the reaction SiHF2* → SiHF* + F* on Si-terminated hexagonal MoSi2(10-11)
functional: rev-vdW-DF2
remark: not checked against measurements; the surface itself rearranges; a pose with a barely broken bond is lower
reaction energy with each species adsorbed separately: -0.12 eV